rock-salt SnSe (space group Fm-3m), (001) facet, film 12.0 angstroms in thickness by SCAN → surface energy γ 0.11 J m⁻²
ordered CdAs0.5P1.5 (space group C2) by r2SCAN → average nearest-neighbor distance around As (CN = 4) 2.536 angstrom, average nearest-neighbor distance around P (CN = 4) 2.436 angstrom
MoSSe (space group P63mc), sheet, 1 layer by PBE+D3(BJ) (remark: doubtful) → ionisation energy 5.24 eV
Pt2GeSi (space group Pmn21), Ga substituting for Ge, 1 in 8 by PBEsol → density of states within about 0.4 eV of the Fermi energy 0.249 states/eV per atom
Mg2TiGeO6 (space group R3) by r2SCAN → calculated electronic band gap 3.89 eV
TiMoN2, (10-10) film, about 7 Å thick, with C for the outermost N by PBE → electron work function 4.42 eV
ZnO (space group P42/mnm), (100) facet, film 5.5 angstroms in thickness by HSE06@PBE → ionisation energy 6.86 eV [experiment: ZnO (P63mc): ionisation energy = 7.82 eV (photothreshold)]
T2-MgAl2C2, Cu_Mg, 1 out of 9 by r2SCAN → lattice constant a 3.377 angstrom, lattice constant c 5.754 angstrom, average distance from the dopant site to its 12 nearest neighbors 2.662 angstrom, volumetric strain based on volume per atom -0.011 %
Mg2VBr6 (space group P-31m), Mn_Mg, 1 out of 6 by PET-OMat-S (machine-learned potential) → substitution energy E_sub 2.00 eV
Ta3Se2S2 (space group Cm) by MACE-MPA-0 (machine-learned potential) → mean atomic volume 18.5 Å3/atom
Ag2NiSn (space group P4/nmm) by PET-OMat-S (machine-learned potential) → ΔE_f -0.03 eV atom⁻¹
Ba2ZrRuO6 (space group P4/mmm) by HSEsol → maximum local spin moment 1.172 μ_B
vacancy-ordered double perovskite Cs2PtBr6, (110) facet, film 11.3 angstroms in thickness by PBEsol → average nearest-neighbor distance ⟨d_NN⟩ 2.737 angstrom, slab thickness between the outermost nuclei 10.89 angstrom, smallest interatomic separation 2.464 angstrom
Mg7ZnO8 (space group P2/m), Li substituting for Mg (site 3 of 5), 7.14% Li by PBEsol0 (remark: doubtful: the step to a band edge, which was taken from another method's bands, may not hold here) → calculated E_LUMO − E_HOMO 0.000 eV
MgCd2Se3 (space group P21), In_Mg, 1 out of 4 by SevenNet-0 (machine-learned potential) → substitution energy E_sub 1.36 eV
sulvanite Cu3TaS4, neutral S_Cu, calculated in a cell of 32 atoms by PBE → total magnetization of the cell 0.997 μ_B, maximum local spin moment 0.178 μ_B
orthorhombic BaTiO3, neutral Vac_O (next to 2 Ti), 30-atom simulation cell, with respect to the elemental phases by SevenNet-l3i5 (machine-learned potential) → formation enthalpy 5.62 eV
RhCo4Ni2 (space group R3m) by SevenNet-l3i5 (machine-learned potential) → lowest zone-center optical phonon frequency (negative if imaginary) 56.97 cm-1
CoCu2 (space group I4/mmm) by r2SCAN (remark: doubtful: it includes the strain energy of another functional's geometry) → ΔE_f 0.12 eV atom⁻¹
MoFe2B4 (space group Immm), (001) surface, 18.8 Å film by WC (remark: doubtful: it includes the strain energy of another functional's geometry) → surface energy γ 2.77 J m⁻²
ZnSiN2 (space group P3m1) by PBEsol → calculated max. energy gap near E_F 0.640 eV, calculated E_LUMO − E_HOMO 0.640 eV
ordered Ge0.125Si0.875 (space group C2/m), neutral Vac_Si (site 1 of 7), calculated in a cell of 32 atoms by HSE06 (remark: doubtful: the cell, or its vacuum, may be too small for this result) → calculated max. energy gap near E_F 0.997 eV, calculated E_LUMO − E_HOMO 0.997 eV
ordered Sn0.375Ge0.625 (space group P-43m) by PBE+SOC → density of states within about 0.4 eV of the Fermi energy 0.073 states/eV per atom
WPb2 (space group P6222), (0001) facet, film 12.7 angstroms in thickness by optB86b-vdW (remark: doubtful: it includes the strain energy of another functional's geometry) → surface energy γ 0.72 J m⁻²
MoTaSe2S2 (space group P-6m2) by r2SCAN+rVV10 (remark: doubtful: the average over energy may be far from the value at the Fermi level itself, and can even change the other way) → density of states within about 0.4 eV of the Fermi energy 0.333 states/eV per atom
IrCu (space group P-6m2) by PET-OMAD-S (machine-learned potential) → ΔE_f 0.10 eV atom⁻¹
Nb2CO (space group P-6m2), neutral O_i, calculated in a cell of 36 atoms by PBE → density of states within about 0.4 eV of the Fermi energy 0.137 states/eV per atom
Ba3SnTi2O9 (space group Cmm2), neutral Vac_Ba (site 2 of 2), calculated in a cell of 30 atoms by r2SCAN+D3(BJ)-ATM (remark: doubtful) → total magnetization of the cell 1.992 μ_B
ordered Al0.25In0.75GaO3 (space group P-3m1) by PBE → ΔE_f -1.83 eV atom⁻¹
Sr4HfNb3O12 (space group P-1) by SevenNet-0 (machine-learned potential) → bulk modulus B_0 158 GPa
HfZrTiN3 (space group P3m1), W_Ti, 1 out of 4 by rev-vdW-DF2 → density of states within about 0.4 eV of the Fermi energy 0.346 states/eV per atom
ordered Cd0.5Hg0.5Te (space group R3m), (11-20) facet, film 9.2 angstroms in thickness by PBEsol → average nearest-neighbor distance ⟨d_NN⟩ 2.767 angstrom, slab thickness between the outermost nuclei 7.446 angstrom, smallest interatomic separation 2.759 angstrom